PBEsol+D3 run on WZ AlAs, +2% uniaxial strain along [0001] finished: m_h* (harmonic average over directions) = 0.276 m0, strain energy E_s = 3.992 meV atom⁻¹, uniaxial stress (+ tensile, − compressive) = 2.774 GPa
LAK run on BaCO3 (space group #59) finished: m_h* (harmonic average over directions) = 2.208 m0
HSE06 hybrid DFT run on Al2Ga3N3As2 (space group #5), +3% biaxial strain in the (001) plane, other dimensions held (remark: doubtful) finished: m_h* (harmonic average over directions) = 0.375 m0
vdW-DF-cx run on LaOsSbO6 (space group P312) (remark: doubtful: the gap is so narrow that the bands may be inverted) finished: m_h* (harmonic average over directions) = 1.813 m0
r2SCAN meta-GGA run on ordered Mg0.5Zn0.5O (space group #8), +1.6% biaxial strain in the (001) plane, other dimensions held (remark: doubtful) finished: m_h* (harmonic average over directions) = 1.013 m0
TASK run on GaAl7P2As6 (space group Pm) finished: m_h* (harmonic average over directions) = 0.315 m0
SG4 run on C20H10N4O2 (space group P-1), at 4 GPa finished: m_h* (harmonic average over directions) = 2.356 m0
DFT (PBEsol) run on Be8CoIrAl2 (space group #115), at 3 GPa finished: m_h* (harmonic average over directions) = 0.322 m0, 50th-percentile optical transition energy = 2.873 eV
DFT-LDA run on C4H8N10O8 (space group #2), at 3 GPa finished: m_h* (harmonic average over directions) = 2.591 m0
r2SCAN+D3(BJ) run on CaZnAsI (space group #166) finished: m_h* (harmonic average over directions) = 0.317 m0
DFT (PBEsol) run on Lu2InGa2N5 (space group #107) (remark: doubtful: the gap is so narrow that the bands may be inverted) finished: m_h* (harmonic average over directions) = 0.311 m0
DFT (PBEsol) run on SrIn2O4 (space group Ama2), +1.5% biaxial strain in the (001) plane, other dimensions held finished: m_h* (harmonic average over directions) = 1.196 m0, strain energy E_s = 2.570 meV atom⁻¹, mean in-plane stress (negative in compression) = 1.557 GPa
DFT-LDA run on PF3 (space group #40) (remark: doubtful) finished: m_h* (harmonic average over directions) = 6.261 m0
r2SCAN meta-GGA run on BeHg3S4 (space group #215) finished: m_h* (harmonic average over directions) = 0.883 m0, 50th-percentile optical transition energy = 4.678 eV
r2SCAN meta-GGA run on Al7As4Sb3 (space group R3), +2.4% uniaxial strain along [0001] finished: m_h* (harmonic average over directions) = 0.245 m0, strain energy E_s = 5.404 meV atom⁻¹, uniaxial stress (+ tensile, − compressive) = 2.825 GPa
DFT (PBEsol) run on AuBGeS4 (space group #82) finished: m_h* (harmonic average over directions) = 1.130 m0, polycrystalline shear modulus in the Voigt-Reuss-Hill approximation = 22.64 GPa, polycrystalline Young's modulus (Hill) = 60.60 GPa, elastic constant C11 = 87.32 GPa, elastic constant C12 = 36.42 GPa